Simulation summary

formula; space group; functional; remark; result
tetragonal Fe₂VAl; P4/mmm; r²SCAN; -; "nearest neighbours (Fe–V) 2.42 Å; nearest neighbours (Fe–Al) 2.49 Å"
tetragonal La₂Co₃As₄; P4̄m2; r²SCAN; metallic, and in good metals electrons carry most of the heat; "bulk over shear modulus 1.62; longitudinal sound speed 5.06 km/s; transverse sound speed 2.94 km/s; mean sound speed 3.27 km/s; Debye temperature 367 K; minimum lattice thermal conductivity 0.87 W/(m K)"